| Compound | Space group | Theory | Magnetic moment [μ_B/atom] |
|---|---|---|---|
| Cu<sub>2</sub>Cr<sub>3</sub>TaS<sub>8</sub> | Pmma, no. 51 | r2SCAN | 0.00 |